Calculated properties

[a collision-limit estimate on r2SCAN-D4//PBE0-D3(BJ)] the gas-phase reaction Ca(MeCp)2 → Ca(MeCp) + MeCp (remark: not checked against measurements): upper-limit estimate of log10(k_∞ / s⁻¹) at T = 200 °C = -20.4, upper-limit estimate of log10(k_∞ / s⁻¹) at T = 300 °C = -13.3, upper-limit estimate of log10(k_∞ / s⁻¹) at T = 400 °C = -8.4
[a collision-limit estimate on CCSD(T)//PBE0-D3(BJ)] gas-phase reaction SnHBr3 → SnHBr2 + Br (remark: not checked against measurements): upper-limit estimate of log10(k_∞ / s⁻¹) at T = 200 °C = -16.6, upper-limit estimate of log10(k_∞ / s⁻¹) at T = 300 °C = -10.7, upper-limit estimate of log10(k_∞ / s⁻¹) at T = 400 °C = -6.5